| Compound | Symmetry | Method | Spin magnetization [T] |
|---|---|---|---|
| VCrRuAl | F-43m | r2SCAN + spin-orbit coupling | 0.43 |